Calculated properties

Pt(V) in alpha-Sr2VO4 (site fraction 1/5) was studied in GGA-PBEsol, where its density of states within about 0.4 eV of the Fermi level equals 0.260 states/eV per atom, its spin polarisation near the Fermi level equals 76.05 %, its net spin moment of the cell equals 3.998 μB and its largest spin moment on one atom equals 0.759 μB.